Computed values

Within r2SCAN meta-GGA, the neutral Ni vacancy (V$_{\mathrm{Ni}}$) (site 2 of 3) in Y$_2$Ni$_4$CuAs$_3$ [No. 115] (30-atom cell, μ$_i$ = μ$_i$(pure element)) is found to have a formation enthalpy of 0.49 eV.
Within WC, the neutral Zn vacancy (V$_{\mathrm{Zn}}$) (site 2 of 5) in Mg$_3$Zn$_5$O$_8$ [No. 160] (48-atom cell, μ$_i$ = μ$_i$(pure element)) (remark: doubtful: it includes the strain energy of another functional's geometry) is found to have a formation enthalpy of 6.15 eV.
Neutral O in an interstitial position (O$_{\mathrm{i}}$) in CaIrCoSi$_2$ [No. 119] (25-atom cell, μ$_i$ = μ$_i$(pure element)) was studied in DFT-LDA (remark: doubtful: it includes the strain energy of another functional's geometry), where its formation enthalpy equals -2.52 eV.
The neutral La vacancy (V$_{\mathrm{La}}$) (next to 2 Po and 4 Te) in La$_4$PoTe$_3$ [No. 221] (32-atom cell, μ$_i$ = μ$_i$(pure element)) was studied in r2SCAN meta-GGA (remark: doubtful), where its formation enthalpy equals 1.34 eV.
Within DFT (PBEsol), a neutral S-on-Se antisite defect (S$_{\mathrm{Se}}$) (site 3 of 3) in Cd$_7$ZnS$_5$Se$_3$ [No. 156] (48-atom cell, μ$_i$ = μ$_i$(pure element)) is found to have a formation enthalpy of -0.26 eV.
Within DFT (PBEsol), a neutral Pd vacancy (site 2 of 4) in TiPd9Al2 [P4/mmm] (48-atom cell, from the pure elements) is found to have a formation enthalpy of 1.63 eV.
Within PET-MAD-S 1.6 (machine-learned potential), the neutral Pb vacancy (V$_{\mathrm{Pb}}$) (site 2 of 2) in Pb$_3$Sn$_2$S$_5$ [No. 71] (30-atom cell, μ$_i$ = μ$_i$(pure element)) is found to have a formation enthalpy of 1.26 eV.
Within HSE06 hybrid DFT, neutral O in an interstitial position (O$_{\mathrm{i}}$) in Au$_5$Cu$_7$ [No. 12] (36-atom supercell, Au-rich conditions) (remark: doubtful: it includes the strain energy of another functional's geometry) is found to have a formation enthalpy of 0.36 eV.
Within OFR2, a neutral Mg-on-Al antisite defect (Mg$_{\mathrm{Al}}$) (site 3 of 6) in MgAl$_{10}$O$_{16}$ [No. 160] (27-atom cell, μ$_i$ = μ$_i$(pure element)) is found to have a formation enthalpy of 2.66 eV.
Within DFT (PBEsol), the neutral O vacancy (V$_{\mathrm{O}}$) (site 1 of 6) in Al$_4$GeSiO$_{10}$ [No. 38] (48-atom cell, μ$_i$ = μ$_i$(pure element)) is found to have a formation enthalpy of 5.85 eV.
Within r²SCAN+rVV10, a neutral K vacancy in K2SrZn2S4 [C2/m] (27-atom cell, from the pure elements) is found to have a formation enthalpy of 3.72 eV.
A neutral Rh-on-Ti antisite in Mg3TiRh4 [R-3m] (32-atom cell, from the pure elements) was studied in BLYP (remark: doubtful: it includes the strain energy of another functional's geometry), where its formation enthalpy equals 2.86 eV.